First-principles data

At the r2SCAN+D3(BJ)-ATM level, Cu_Hf (q = 0) in Cu₂HfSe₃ [P2₁/m, #11] (calculated in a cell of 24 atoms) (remark: doubtful: the moment doesn't fit the electron count, so bands are partly filled on this k-mesh) shows a calculated maximum gap around the Fermi energy of 0.533 eV and a calculated highest occupied to lowest unoccupied eigenvalue gap of 0.000 eV.

According to DFT-HSE06, V_Al (q = 0) (8-fold site) in Rh₂NiAl₃ [P4/mmm, #123] (calculated in a cell of 24 atoms) has an electronic density of states near the Fermi level (within about 0.4 eV) of 0.237 states/eV per atom.

At the HISS level, a slab cut parallel to the (010) plane of Ba₄Ag₂N (ca. 12 Å thick, in the ordered crystal's own setting, outermost Ba sites occupied by Sr) shows a calculated band gap of 0.00 eV.

According to DFT-r2SCAN, the (100) TaRh₂Ni surface [I4/mmm, #139] (film 3.9 angstroms in thickness) has a work function φ of 4.64 eV.